Crystal & Symmetry & System & Functional & Result \\
\hline
In4GaAlSb6 & C2, monoclinic & - & HISS & density of states within about 0.4 eV of the Fermi level 0.326 states/eV per atom \\
xifengite (Fe5Si3) & - & Au dopant on a Si site (Au_Si), 1 in 12 & HSEsol & density of states within about 0.4 eV of the Fermi level 0.258 states/eV per atom; spin polarisation near the Fermi level -36.99 %; net spin moment of the cell 47.6 μB; largest spin moment on one atom 3.118 μB \\
Pt2Si & I4/mmm, tetragonal & - & DFT-PBEsol & density of states within about 0.4 eV of the Fermi level 0.270 states/eV per atom \\
Co2Al2Ge & P-3m1 & - & HSE12s & density of states within about 0.4 eV of the Fermi level 0.457 states/eV per atom \\